{"compound": "low-density a-InGaZnO₄ (ρ = 4.75 g/cm³)", "system": "O atom (of a hydroxyl; neighbours Ga at 1.97 Å (which has 4 O), In at 2.14 Å (5 O), Zn at 2.47 Å (4 O); H at 0.981 Å; 0.98 Å from the defect) at interstitial H (charge +1; as a hydroxyl; nearest metals Ga at 2.4 Å, In at 2.7 Å, Zn at 2.9 Å, In at 2.9 Å and Zn at 3.2 Å), broadening of 1 eV, energy axis shifted so the ZnO peak matches experiment", "method": "r2SCAN with half a core hole", "remark": "not checked against measurements; a learned potential made the glass", "peak cross-section of the O K-edge absorption (the only peak) [Mb]": 1.91}